formula  space group  functional  E_f [eV/atom]
strontium cadmium tin oxide (SrCdSn2O6)  No. 146  MACE-MPA-0 (machine-learned potential)  -1.98